DFT-PBEsol run on SnGeSi4 (I-4m2, #119) (remark: doubtful: the gap is so narrow that the bands may be inverted) finished: electron effective mass = 0.26 m0